When ordered ZnSe0.2Te0.8 in Cm, #8 (+3% uniaxial strain along [001]) is calculated with Stillinger-Weber (force field), the ΔE vs. the undeformed cell is 5.744 meV atom⁻¹ and the σ (uniaxial, tension positive) is 2.287 GPa. We ran MACE-MPA-0 (machine-learned potential) on intermetallic UPt2In in I4/mmm, #139 (+2% biaxial strain in the (001) plane) and found that its ΔE vs. the undeformed cell is 8.165 meV atom⁻¹ and its average in-plane stress (tensile positive) is 3.211 GPa. We ran r2SCAN on TiVWCo9 in R3m (-1.2% biaxial strain in the (11-20) plane) (remark: doubtful) and found that its ΔE vs. the undeformed cell is 5.448 meV atom⁻¹. We ran PBEsol on Ga2InPAs2 in P3m1, #156 (+3% biaxial strain in the (0001) plane) and found that its ΔE vs. the undeformed cell is 17.68 meV atom⁻¹ and its average in-plane stress (tensile positive) is 3.881 GPa. We ran GFN1-xTB (tight binding) on intermetallic Pt7Pd in Fm-3m, #225 (+2.25% biaxial strain in the (001) plane) and found that its ΔE vs. the undeformed cell is 1.375 meV atom⁻¹ and its average in-plane stress (tensile positive) is 0.745 GPa. We ran PBEsol on Cd4HgS4Te in Cm (+1.6% biaxial strain in the (001) plane) and found that its ΔE vs. the undeformed cell is 2.302 meV atom⁻¹ and its average in-plane stress (tensile positive) is 0.938 GPa. We ran EAM (force field) on intermetallic Zr2Co2Ni in Immm, #71 (+0.8% biaxial strain in the (001) plane) and found that its ΔE vs. the undeformed cell is 1.277 meV atom⁻¹ and its average in-plane stress (tensile positive) is 1.639 GPa. When X2-Y2SiO5 in C2/c (+2% biaxial strain in the (001) plane, other dimensions held) is calculated with r2SCAN, the ΔE vs. the undeformed cell is 8.258 meV atom⁻¹ and the average in-plane stress (tensile positive) is 5.269 GPa. When Ga3NAs2 in I-4m2, #119 (+0.8% biaxial strain in the (001) plane) is calculated with PET-OMat-S+D3(BJ) (machine-learned potential), the ΔE vs. the undeformed cell is 1.101 meV atom⁻¹ and the average in-plane stress (tensile positive) is 1.183 GPa. When Ag5FCl4 in I4/mmm, #139 (-1.2% biaxial strain in the (001) plane) is calculated with PET-OMAD-S (machine-learned potential), the ΔE vs. the undeformed cell is 1.148 meV atom⁻¹ and the average in-plane stress (tensile positive) is -0.779 GPa. We ran SevenNet-l3i5 (machine-learned potential) on CdHg3Zn3Te7 in R3m (-1.2% biaxial strain in the (0001) plane) and found that its ΔE vs. the undeformed cell is 2.182 meV atom⁻¹ and its average in-plane stress (tensile positive) is -0.879 GPa. We ran PBEsol on L12 CrPt3 in Pm-3m, #221 (+3% biaxial strain in the (110) plane, other dimensions held) (remark: doubtful) and found that its ΔE vs. the undeformed cell is 44.04 meV atom⁻¹. When Ga6AlAs6Sb in R3m, #160 (-1.5% biaxial strain in the (11-20) plane) is calculated with r2SCAN, the ΔE vs. the undeformed cell is 5.374 meV atom⁻¹ and the average in-plane stress (tensile positive) is -2.378 GPa. When Au in Fm-3m (-0.75% biaxial strain in the (111) plane) is calculated with rSCAN (remark: doubtful), the ΔE vs. the undeformed cell is 0.328 meV atom⁻¹. We ran PET-MAD-S 1.6 (machine-learned potential) on CaTi2O4 in Cmcm (+0.5% biaxial strain in the (001) plane) and found that its ΔE vs. the undeformed cell is 0.518 meV atom⁻¹ and its average in-plane stress (tensile positive) is 1.569 GPa. When ordered WSe1.25S0.75 in Cm, #8 (-0.75% uniaxial strain along [010]) is calculated with r²SCAN+D3(BJ), the ΔE vs. the undeformed cell is 0.766 meV atom⁻¹ and the σ (uniaxial, tension positive) is -1.626 GPa. When V2CoNiSi2 (vanadium cobalt nickel silicide) in P-4m2, #115 (+1% biaxial strain in the (001) plane) is calculated with MACE-MPA-0 (machine-learned potential), the ΔE vs. the undeformed cell is 2.115 meV atom⁻¹ and the average in-plane stress (tensile positive) is 2.484 GPa. When Ga7P5Sb2 in R3m, #160 (-0.75% biaxial strain in the (10-10) plane) is calculated with PBEsol, the ΔE vs. the undeformed cell is 1.057 meV atom⁻¹ and the average in-plane stress (tensile positive) is -0.975 GPa. We ran PET-OMAD-S (machine-learned potential) on La2Cu2PbSn in P-6m2 (+1.6% biaxial strain in the (0001) plane, other dimensions held) and found that its ΔE vs. the undeformed cell is 6.743 meV atom⁻¹ and its average in-plane stress (tensile positive) is 2.731 GPa. When Hg5ZnS2Te4 in P3m1 (+2% uniaxial strain along [1-100]) is calculated with Stillinger-Weber (force field), the ΔE vs. the undeformed cell is 1.711 meV atom⁻¹ and the σ (uniaxial, tension positive) is 0.946 GPa. When intermetallic Ba5ZnCd5 in Amm2, #38 (+2% biaxial strain in the (001) plane, other dimensions held) is calculated with SevenNet-0 (machine-learned potential), the ΔE vs. the undeformed cell is 3.889 meV atom⁻¹ and the average in-plane stress (tensile positive) is 0.777 GPa. We ran rSCAN on ordered Mg0.75Zn0.25O in Pmmm, #47 (-1% biaxial strain in the (100) plane) and found that its ΔE vs. the undeformed cell is 2.502 meV atom⁻¹ and its average in-plane stress (tensile positive) is -4.084 GPa. When WTiIr2O8 (tungsten titanium iridium oxide) in Cmm2, #35 (+0.5% biaxial strain in the (100) plane) is calculated with LDA, the ΔE vs. the undeformed cell is 1.026 meV atom⁻¹ and the average in-plane stress (tensile positive) is 3.088 GPa. We ran EAM (force field) on 4H-Ag in P6_3/mmc, #194 (-3% uniaxial strain along [0001], other dimensions held) and found that its ΔE vs. the undeformed cell is 9.384 meV atom⁻¹ and its σ (uniaxial, tension positive) is -6.109 GPa.